Task: estimate the r2SCAN meta-GGA result for a neutral Ba vacancy (V_Ba) in Ba2Au [I4/mmm] (27-atom supercell).
Answer: mean outward shift of the defect site's first shell of neighbours -0.041 Å and largest shift of a host atom 1.002 Å

Q: What does DFT (PBEsol) give for a neutral In-on-Au antisite defect (In_Au) in AuCuIn2Sn4 [P3m1] (32-atom supercell)?
A: The mean outward shift of the defect site's first shell of neighbours is 0.181 Å.